Simulation summary

Task: estimate the DFT (PBEsol) result for neutral V_N (site 2 of 2) in CHf5N4 (Immm, orthorhombic) (30-atom supercell, referenced to the pure elements).
Answer: formation energy E_f 3.74 eV